bilayer of WSiGeN4 (N-Si-N-W-N-Ge-N from the bottom) on MoSi2N4 midway between AbBcBbA BcCaCcB and AbBcBbA CaAbAaC stacking, stacking sequence read from the bottom up, capital letters denote anions, lattice-matched by strain / LDA (remark: not checked against measurements) / energy relative to AbBcBbA BcCaCcB stacking 10.69 meV per unit cell / interlayer spacing between the facing atomic planes 3.102 Å / electrostatic potential step (vacuum above minus below) -542.7 mV